Simulation summary

## SrBiO3 in R3, #146, temperature: 900, doping: 19
a constant relaxation time in r2SCAN with spin-orbit coupling results
S (n_e = 10¹⁹ cm⁻³, T = 900 K, constant τ): -598 μV/K
thermopower at 900 K for 10¹⁹ cm⁻³ hole doping within the constant scattering time approximation: 658 μV/K

## CsCuHfSe3 in Cmcm
r²SCAN results
volume: 26.7 Å3/atom

## FeCo7 in Fm-3m
r2SCAN+DMFT at 600 K with a fixed double counting results
relative resistivity variation (assumed scattering rate 1/τ → 0.1/τ): 41 %
paramagnetic-state electron thermal conductivity at 600 K from dynamical mean-field theory: 49.6 W/(m K)

## PbW2O8 (111) surface in P2/c, #13
r²SCAN results
surface energy per unit area: 0.52 J m⁻²

## Hf2ZrC3 in P-3m1, #164
r²SCAN results
net magnetic moment μ: 0.00 μB per atom

## K2CoO2 in P21/c
r2SCAN+U results
B_0: 35 GPa

## rhombohedral lanthanum aluminate, gap: HSE06, wavelength: 589, thickness: 500
r2SCAN with independent particles and HSE06's gap, at 589 nm results
refractive index n at 589 nm (below the direct band gap): 2.05
optical birefringence at λ = 589 nm (provided ħω is below the direct bandgap): 0.017

## orthorhombic lithium thioindate (010) surface
r2SCAN+rVV10 results
surface energy per unit area: 0.64 J m⁻²

## SnS2 (tin disulfide) in Fdd2, #43
a photodiode's simulation (drift-diffusion, with HSE06's gap and AMSET on r2SCAN's bands) results
bandwidth (BW) as a photodiode: 2.43 GHz
bandwidth-efficiency product: 2.43 GHz
saturation current density J_sat: 105.0 A/cm²
QE (λ = 248 nm): 100 %

## half-Heusler zirconium nickel tin (100) surface in F-43m, #216, spin-paired calculation
r²SCAN results
surface energy per unit area: 1.97 J m⁻²

## MgPdTe in F-43m, temperature: 300
Boltzmann equation in r2SCAN results
remark: without scattering by electrons; metallic, and in good metals electrons carry most of the heat; the lattice part leaves out scattering by electrons, so may be too high
Tr(κ_L)/3 at 300 K from DFT (r2SCAN) and the Boltzmann transport equation: 4.79 W/(m K)
minimum principal component of κ_ph(300 K) from the BTE at the r²SCAN level: 4.79 W/(m K)
lattice thermal conductivity anisotropy ratio κ_max/κ_min at 300 K (BTE, r2SCAN): 1.00

## ordered Mg0.25Zn0.75O in Cm, #8
r2SCAN, of the electrons alone, at long wavelengths results
Δn: 0.016
refractive index (RI): 1.953

## Ga2GeSe in P-4m2, #115, start: r²SCAN, carriers: holes
G0W0@r2SCAN, with spin-orbit coupling where it matters, at 300 K results
hole DOS effective mass (G0W0): 0.29 mₑ

## ordered Mg0.6Hg0.4Se in C2, #5
r²SCAN results
density: 5.25 g/cm^3
energy above the lowest-energy combination of other phases: 15 meV/atom
cohesive energy per atom: 2.84 eV atom⁻¹

## δ-Lu6UO12
r²SCAN results
B_0: 155 GPa

## Mg2Si2AsP3 in C2
r2SCANh results
high-frequency dielectric constant: 7.60
frequency of the lowest-lying optic mode at the zone centre: 116 1/cm
maximum zone-center phonon frequency with LO-TO splitting: 517 1/cm

## TiWCu in P4/nmm
Meep, on r2SCAN results
ER of the wire-grid polarizer (WGP) at 248 nm: 34.2 dB
transmission of the wire grid at 248 nm: 50 %

## Sc3SnN2 in P63/mmc, (10-11) surface
r²SCAN results
surface energy per unit area: 1.49 J m⁻²

## Mn5Ga in Cmmm, #65
r²SCAN results
elastic shear modulus: 54 GPa
Young's modulus of elasticity: 134 GPa

## Ga6Se7 in P2_1/m, #11
r²SCAN results
net magnetic moment μ: 0.00 μB per atom

## Li2EuGeS4 in I-42m, #121
r²SCAN results
density: 3.70 g/cm^3
energy above the lowest-energy combination of other phases: -22 meV/atom
cohesive energy per atom: 4.04 eV atom⁻¹
measured: density 3.694 g/cm³ (tetragonal, 173 K, calculated from X-ray cell)

## Zr10In3Bi3 (10-10) surface in P-62m, #189
r2SCAN+rVV10 results
work function φ: 4.20 eV

## Sr3Al2As4 in C2/c
Boltzmann equation in r2SCAN+rVV10 results
relative coherence contribution to the lattice thermal conductivity at 300 K (BTE, r2SCAN): 8.53 %
lattice thermal conductivity anisotropy ratio κ_max/κ_min at 300 K (BTE, r2SCAN): 1.34
minimum principal component of κ_ph(300 K) from the BTE at the r²SCAN level: 1.66 W/(m K)
⟨Γ/ω⟩ (phonon BTE, r2SCAN, 300 K): 1.31 %
Tr(κ_L)/3 at 300 K from DFT (r2SCAN) and the Boltzmann transport equation: 2.04 W/(m K)

## α-MnMoO4-type chromium vanadate
r²SCAN results
elastic shear modulus: 64 GPa
Young's modulus of elasticity: 169 GPa

## ordered CuTe0.5S0.5 in P-4m2, #115
r2SCAN+rVV10 results
density: 5.85 g/cm^3
energy above the lowest-energy combination of other phases: 4 meV/atom
cohesive energy per atom: 3.64 eV atom⁻¹
D(E_F): 0.55 per eV per atom

## NiAsO4 in I4_1md, #109
r2SCAN+U results
formation energy from the elements: -1.19 eV atom⁻¹

## Hf5Ga2C3 in R-3m, #166
anisotropic Eliashberg theory in r2SCAN results
T_c (anisotropic Eliashberg, r2SCAN): 0.2 K

## stannite CuZn2InS4 in I-42m, #121
r2SCAN+rVV10 results
elastic shear modulus: 31 GPa
Young's modulus of elasticity: 82 GPa

## TaNi5Zn2 in I4/mmm, #139
r²SCAN results
formation energy from the elements: -0.30 eV atom⁻¹

## BaLuCuS3 in Cmcm
HSE06 results
computed smallest direct band-gap energy E_g,dir: 2.32 eV
computed band gap including spin-orbit coupling: 2.07 eV

## Mg2GaPN4 in Pc
r2SCAN+rVV10 results
volume: 10.9 Å3/atom

## MgTeO4 in Pbcn
r²SCAN results
formation energy from the elements: -1.77 eV atom⁻¹